Within DFT-PBE, a sheet of TaNbO2S2 in Cm (2 layers) is found to have an E_vac − EF of 6.1 eV.

a WAlCN(11-20) slab in P3m1 (9.4 Å thin film) was studied in DFT-PBE, where its E_vac − EF equals 4.1 eV.

Within DFT-PBEsol, a thin (010)-oriented layer of NiFeB2 (approximately 9 Å thick, indexed in the ordered unit cell, with Co on the outermost Fe sites) is found to have an E_vac − EF of 5.2 eV.

Within DFT-PBEsol, the (11-20) surface of TiS in P-6m2 (9.7 Å film) is found to have an E_vac − EF of 3.6 eV.